compound	symmetry	system	theory	remark	result
(101) face of alpha-cristobalite SiO<sub>2</sub> carrying 4.9 hydroxyls per square nanometre as single silanols	-	O atom (in a molecule with no bond to the surface; bonded to C and Si; accepting an H bond from O) of intact adsorbed SiMe3(OMe), coverage 0.61 × 10¹⁴ cm⁻²	HSE06 ΔSCF on r2SCAN+rVV10 geometries	not checked against measurements	core-level O 1s binding-energy shift (relative to O bonded to C and Si in gaseous SiMe3(OMe)) 0.44 eV
BP	F-43m	In on B's site at the coherent twin boundary on (111), a rotation twin, charge 0	HSE06 on r2SCAN geometries (VASP)	not checked against measurements	segregation energy (on the site nearest the fault plane, negative if bound) -0.179 eV
polar dissociation of an isolated TiF(OH)<sub>2</sub> molecule to TiF(OH)⁺ and OH⁻ by electron impact	-	-	r2SCAN-D4//ωB97X-D3(BJ)	not checked against measurements	thermochemical threshold energy at 0 K 10.84 eV
TS for the abstraction MoO<sub>2</sub>Br<sub>2</sub> + SiCl<sub>3</sub> → MoO<sub>2</sub>Br + SiBrCl<sub>3</sub> in the gas phase	-	on the doublet surface	ωB97X-D3(BJ)	-	Mo-Br distance (breaking bond) 2.52 Å; Mo-Br Mayer bond order (breaking bond) 0.71; Si-Br distance (forming bond) 2.55 Å; Si-Br Mayer bond order (forming bond) 0.54
Mg at the Σ3 symmetric tilt boundary with (111) boundary plane and [1-10] tilt axis in fcc Cu	-	1 solute atom per 0.66 nm²	RPBE	only its sign in r2SCAN was checked against measurements	Rice-Wang change in the work of separation per solute atom (negative if embrittling) (solute at its most stable site on either fracture surface) -0.36 eV
short-circuited Pd(111)/wurtzite Al<sub>0.67</sub>Sc<sub>0.33</sub>N(0001)/Pd(111) capacitor	-	8 cation layers thick, ordered alloy with minority cations in zigzag chains, fcc Pd strained to match the film, abrupt interfaces, single domain	PBEsol in Quantum ESPRESSO on r2SCAN+rVV10 geometries	not checked against measurements	out-of-plane electric field in the film (negative if it opposes the polarization) -1.4 MV/cm
chain-C6 adsorbed on Si-terminated TaSi2(10-12)	-	chain-C6: a chain of bare carbon atoms	rev-vdW-DF2	-	shortest bond from adsorbate C to surface Si 1.84 Å; shortest bond from adsorbate C to surface Ta 2.20 Å; longest C-C bond length within the adsorbate 1.47 Å
bare, unpassivated (100) TiN	-	surface N atom (bonded to 2 Ti, and to N of the adsorbate; 1.1 Å above the adsorbate-free surface's top heavy atom) beside adsorbed atomic N, coverage 0.86 × 10¹⁴ cm⁻²	r2SCAN on r2SCAN+rVV10 geometries	a bond of the surface opens	Bader charge of N (ground state) -0.80 e; Bader charge of N (with the core hole, counting its charge) -0.85 e